Simulation summary

[r2SCAN+D3(BJ)-ATM] Ti2B3 (C2/c): density of electronic states g(E) within roughly 0.4 eV on either side of the Fermi level = 0.315 states/eV per atom
[r2SCAN] La2AsBi (R-3m) (remark: doubtful: the average over energy may be far from the value at the Fermi level itself, and can even change the other way): density of electronic states g(E) within roughly 0.4 eV on either side of the Fermi level = 0.142 states/eV per atom
[mBEEF] Co2PtNi2Al5 (P4mm), neutral Pt-on-Al antisite (next to 5 Al, 4 Ni and 4 Pt), 40-atom cell: density of electronic states g(E) within roughly 0.4 eV on either side of the Fermi level = 0.459 states/eV per atom
[optB88-vdW] hexagonal close-packed Al, Ge at a substitutional site, 3.12% Ge substitution: density of electronic states g(E) within roughly 0.4 eV on either side of the Fermi level = 0.412 states/eV per atom
[r2SCAN] ScMnFeCoC (Pmmm): density of electronic states g(E) within roughly 0.4 eV on either side of the Fermi level = 0.666 states/eV per atom, spin polarization around the Fermi energy = -23.71 %, largest single-site spin moment (m_max) = 2.145 Bohr magnetons
[r2SCAN+SOC] ScHf6N8 (Fm-3m) (remark: doubtful): density of electronic states g(E) within roughly 0.4 eV on either side of the Fermi level = 0.165 states/eV per atom
[HSE06] Hf4IrZn3 (Pmmm), neutral Hf vacancy (next to 6 Hf, 2 Ir and 6 Zn), 32-atom cell: density of electronic states g(E) within roughly 0.4 eV on either side of the Fermi level = 0.353 states/eV per atom
[r2SCAN] Ba3Zn4Ga2 (C2/m), Cd substituting for Zn (next to 2 Ga and 1 Zn), 1 in 12: density of electronic states g(E) within roughly 0.4 eV on either side of the Fermi level = 0.724 states/eV per atom
[MS0] GaNi4Zr (F-43m): density of electronic states g(E) within roughly 0.4 eV on either side of the Fermi level = 0.718 states/eV per atom
[HSE12] A15 AlV3: density of electronic states g(E) within roughly 0.4 eV on either side of the Fermi level = 0.602 states/eV per atom, spin polarization around the Fermi energy = -48.37 %, largest single-site spin moment (m_max) = 0.603 Bohr magnetons
[r2SCAN] CrIrSc2O8 (Cmmm), neutral Ir antisite on the Sc site, supercell of 24 atoms: density of electronic states g(E) within roughly 0.4 eV on either side of the Fermi level = 0.325 states/eV per atom, spin polarization around the Fermi energy = 41.46 %, M_tot per cell = 3.991 Bohr magnetons, largest single-site spin moment (m_max) = 1.881 Bohr magnetons
[LDA] Ti2WCo3Al3 (Amm2): density of electronic states g(E) within roughly 0.4 eV on either side of the Fermi level = 0.735 states/eV per atom
[HSEsol] V3P (I-4), neutral C interstitial, 32-atom cell: density of electronic states g(E) within roughly 0.4 eV on either side of the Fermi level = 0.501 states/eV per atom
[LDA+U] Cu6YO8 (Fm-3m): density of electronic states g(E) within roughly 0.4 eV on either side of the Fermi level = 0.434 states/eV per atom
[PBEsol] Ni2PtCo3Fe6 (P4/mmm): density of electronic states g(E) within roughly 0.4 eV on either side of the Fermi level = 0.998 states/eV per atom, spin polarization around the Fermi energy = -52.96 %, VRH shear modulus G = 75.06 GPa, aggregate Young's modulus Y (VRH) = 201.4 GPa, single-crystal elastic constant C11 = 308.0 GPa, single-crystal elastic constant C12 = 113.4 GPa
[r2SCAN] Ca2Pd4InSb3 (P-4m2), neutral Sb-on-Ca antisite, 30-atom cell: density of electronic states g(E) within roughly 0.4 eV on either side of the Fermi level = 0.437 states/eV per atom
[SCAN+rVV10] Cu3Au-type SnNi3, Hf incorporated on the Sn sublattice, substitution level 1/8: density of electronic states g(E) within roughly 0.4 eV on either side of the Fermi level = 0.748 states/eV per atom
[HISS] Nb5Ti5Si6 (Amm2), Ta incorporated on the Nb sublattice (next to 6 Nb, 5 Si and 4 Ti), substitution level 1/10: density of electronic states g(E) within roughly 0.4 eV on either side of the Fermi level = 0.496 states/eV per atom
[PBEsol] Si11C3 (Cm), As incorporated on the Si sublattice (site 7 of 11), substitution level 1/33: density of electronic states g(E) within roughly 0.4 eV on either side of the Fermi level = 0.198 states/eV per atom
[r2SCAN] Sc3NbO (Pm-3m), neutral Nb-on-Sc antisite, 40-atom cell: density of electronic states g(E) within roughly 0.4 eV on either side of the Fermi level = 0.973 states/eV per atom
[PBEsol] NbTiSr2B8 (Immm): density of electronic states g(E) within roughly 0.4 eV on either side of the Fermi level = 0.305 states/eV per atom, mixing enthalpy with respect to P6/mmm SrNbB4 and P6/mmm SrTiB4 = -2.850 meV atom⁻¹
[PBEsol] Zn3Zr (Pm-3m): density of electronic states g(E) within roughly 0.4 eV on either side of the Fermi level = 0.644 states/eV per atom
[PBEsol] MoTiSiC3 (P3m1): density of electronic states g(E) within roughly 0.4 eV on either side of the Fermi level = 0.241 states/eV per atom
[PBEsol] SnAg2Au (P4/mmm), neutral Ag antisite on the Au site, supercell of 32 atoms: density of electronic states g(E) within roughly 0.4 eV on either side of the Fermi level = 0.305 states/eV per atom